According to DFT-HSE06, Sb on Si's site near the interface of SiO2 on Si3N4 (1.3 Å into the amorphous SiO2 from interface 2, at a site bonded to 1 N + 3 O) (remark: one site in one model; this method missed its lab check) has a 121Sb isotropic hyperfine interaction at the main spin-bearing atom, charge state 0 of 9011.0 MHz.